Computed values

## WMoO6 (P4cc), uniaxially strained by +1.5% along [001]
PBEsol results
remark: doubtful
hole effective mass (harmonic mean over directions): 3.130 m₀